cubic Na₃PSe₄ (I-43m, #217) by DFT-PBEsol => wavenumber of the lowest-lying optical phonon at the Brillouin zone centre (negative if imaginary) 61.32 cm⁻¹
MgZn₂Se₃ (P3m1, #156) by DFT (LDA) => wavenumber of the lowest-lying optical phonon at the Brillouin zone centre (negative if imaginary) 47.24 cm⁻¹, average electronic part of the relative permittivity 6.504
Cu₄NH (P-43m, #215) by DFT-PBEsol => wavenumber of the lowest-lying optical phonon at the Brillouin zone centre (negative if imaginary) 68.75 cm⁻¹
Bi₂RuAlO₆ (R-3, #148) by MACE-MPA-0 (machine-learned potential) => wavenumber of the lowest-lying optical phonon at the Brillouin zone centre (negative if imaginary) 87.14 cm⁻¹
NaTl-type LiZn by DFT (r2SCAN) => wavenumber of the lowest-lying optical phonon at the Brillouin zone centre (negative if imaginary) 141.7 cm⁻¹
KCuTiN₂ (P-4m2, #115), -0.5% biaxial strain in the (001) plane by DFT-PBEsol => wavenumber of the lowest-lying optical phonon at the Brillouin zone centre (negative if imaginary) 92.04 cm⁻¹
Mg₃ZnSn₂O₈ (R-3m, #166) by MACE-MPA-0 (machine-learned potential) => wavenumber of the lowest-lying optical phonon at the Brillouin zone centre (negative if imaginary) 137.3 cm⁻¹
TiSiO₄ (Cmmm, #65), -2% biaxial strain in the (001) plane by rigid-ion Morse (force field) => wavenumber of the lowest-lying optical phonon at the Brillouin zone centre (negative if imaginary) -98.08 cm⁻¹
LaRhSi₃ (I4mm, #107) by DFT-PBE => wavenumber of the lowest-lying optical phonon at the Brillouin zone centre (negative if imaginary) 124.4 cm⁻¹
Ta₃NbC₄ (C2/m, #12) by PET-OMat-S (machine-learned potential) => wavenumber of the lowest-lying optical phonon at the Brillouin zone centre (negative if imaginary) 84.11 cm⁻¹
AuCl (P6₃/mmc, #194) by DFT-PBE (remark: doubtful) => wavenumber of the lowest-lying optical phonon at the Brillouin zone centre (negative if imaginary) -93.19 cm⁻¹
CdCl2 (R-3m), -2% uniaxial strain along [11-20] by PBE+D3(BJ) => wavenumber of the lowest-lying optical phonon at the Brillouin zone centre (negative if imaginary) 125.7 cm⁻¹, average electronic part of the relative permittivity 3.476, direction-averaged n(0) 1.864 [experimental value: unstrained CdCl2 (R-3m): refractive index 1.714 (at 589 nm, least principal value)]
NbP (P6₃/mmc, #194) by DFT-PBEsol => wavenumber of the lowest-lying optical phonon at the Brillouin zone centre (negative if imaginary) 204.0 cm⁻¹
Al4TeSe2S (P3m1) by PET-MAD-S 1.6+D3(BJ) (machine-learned potential) => wavenumber of the lowest-lying optical phonon at the Brillouin zone centre (negative if imaginary) 22.49 cm⁻¹
PtAu (P4/mmm), +1% biaxial strain in the (110) plane by DFT-PBE => wavenumber of the lowest-lying optical phonon at the Brillouin zone centre (negative if imaginary) 81.40 cm⁻¹
ZrTiO₄ (I-4m2, #119), +2% biaxial strain in the (001) plane by DFT-PBEsol => wavenumber of the lowest-lying optical phonon at the Brillouin zone centre (negative if imaginary) -209.0 cm⁻¹, average electronic part of the relative permittivity 5.652
antifluorite Mg₂Pb by PET-OMat-S (machine-learned potential) => wavenumber of the lowest-lying optical phonon at the Brillouin zone centre (negative if imaginary) 160.2 cm⁻¹
L12 PdNi₃ by EAM (force field) => wavenumber of the lowest-lying optical phonon at the Brillouin zone centre (negative if imaginary) 160.2 cm⁻¹
wurtzite SiGe (P63mc), +1.2% biaxial strain in the (11-20) plane by GFN1-xTB (tight binding) => wavenumber of the lowest-lying optical phonon at the Brillouin zone centre (negative if imaginary) 64.70 cm⁻¹
Ga₂YN₃ (Immm, #71) by SevenNet-0 (machine-learned potential) => wavenumber of the lowest-lying optical phonon at the Brillouin zone centre (negative if imaginary) -221.1 cm⁻¹
WMoTe₄ (P-6m2, #187) by rev-vdW-DF2 => wavenumber of the lowest-lying optical phonon at the Brillouin zone centre (negative if imaginary) 23.68 cm⁻¹
2H-GaAs, -2.25% uniaxial strain along [11-20] by DFT (r2SCAN) => wavenumber of the lowest-lying optical phonon at the Brillouin zone centre (negative if imaginary) 59.15 cm⁻¹
B20 CoSi, +1% biaxial strain in the (001) plane, other dimensions held by PET-OMat-S (machine-learned potential) => wavenumber of the lowest-lying optical phonon at the Brillouin zone centre (negative if imaginary) 167.9 cm⁻¹
SiGe₂N₄ (I-42d, #122), -1.5% biaxial strain in the (001) plane, other dimensions held by DFT-PBEsol => wavenumber of the lowest-lying optical phonon at the Brillouin zone centre (negative if imaginary) 165.5 cm⁻¹, average electronic part of the relative permittivity 5.255, direction-averaged n(0) 2.292, birefringence (n_e − n_o) 0.009
Mg₂Zn₃Se₅ (R3m, #160) by AM05 => wavenumber of the lowest-lying optical phonon at the Brillouin zone centre (negative if imaginary) 27.26 cm⁻¹
WZ InAs by PBE+D3(BJ) => wavenumber of the lowest-lying optical phonon at the Brillouin zone centre (negative if imaginary) 35.59 cm⁻¹
Na₂MgZnAs₂ (P-4m2, #115), +1% biaxial strain in the (001) plane by PET-MAD-S 1.6 (machine-learned potential) => wavenumber of the lowest-lying optical phonon at the Brillouin zone centre (negative if imaginary) 99.91 cm⁻¹
PtS₂ (P-3m1, #164) by DFT (LDA) => wavenumber of the lowest-lying optical phonon at the Brillouin zone centre (negative if imaginary) 298.5 cm⁻¹
hcp Pd (P6₃/mmc, #194) by MEAM (force field) => wavenumber of the lowest-lying optical phonon at the Brillouin zone centre (negative if imaginary) 86.22 cm⁻¹
CuFe₂Se₄ (Fd-3m, #227) by SevenNet-l3i5 (machine-learned potential) => wavenumber of the lowest-lying optical phonon at the Brillouin zone centre (negative if imaginary) -89.46 cm⁻¹
BaSrZrSnO₆ (I-4, #82) by DFT-PBE => wavenumber of the lowest-lying optical phonon at the Brillouin zone centre (negative if imaginary) -47.03 cm⁻¹, average electronic part of the relative permittivity 4.497, direction-averaged n(0) 2.121, birefringence (n_e − n_o) 0.022
zinc-blende GaSb (F-43m, #216), +1.6% biaxial strain in the (110) plane by DFT (LDA) => wavenumber of the lowest-lying optical phonon at the Brillouin zone centre (negative if imaginary) 217.7 cm⁻¹